First-principles data

When hexagonal Na3Sb (P63/mmc) is calculated with LDA, the mh* (harmonic average over directions) is 0.203 mₑ. When Te substituting for As in Ga2AsBi (R3m) (1 in 13) is calculated with PBE+D3(BJ) (remark: doubtful: it includes the strain energy of another functional's geometry), the substitution energy is 0.11 eV. We ran PBE+D3(BJ) on the As3 Ga2 In1(100) surface (Imm2, no. 44) (slab thickness = 8.2 Å) (remark: doubtful: it includes the strain energy of another functional's geometry) and found that its surface energy σ is 0.72 J/m2. We ran GGA-PBE on the wurtzite CdS(112̄0) surface (P6₃mc, no. 186) (slab thickness = 8.4 Å) and found that its E_vac − E_CBM is 4.28 eV. In the lab, CdS (P63mc) shows an electron affinity of 4.5 eV. When a sheet of ordered Al₀.₂₅Ga₀.₇₅Se₀.₅S₀.₅ is calculated with HSE06@PBE, the computed bandgap is 2.95 eV. When the ordered Hf₀.₅Zr₀.₅O₂(100) surface (Cmmm, no. 65) (slab thickness = 13.7 Å) is calculated with r²SCAN, the E_vac − E_CBM is 3.55 eV. We ran HSE on S4 Sn1 Zr1 (P2/m, no. 10) and found that its computed direct band gap is 1.469 eV. We ran GGA-PBEsol on cesium-site strontium (Sr_Cs) in ordered Cs₀.₂₅Rb₀.₇₅ (Fm3̄m, no. 225) (1 out of 8) and found that its length of lattice vector a is 11.25 angstrom, its average distance from the dopant site to its 8 nearest neighbors is 4.681 angstrom and its relative change in volume per atom is -2.250 %.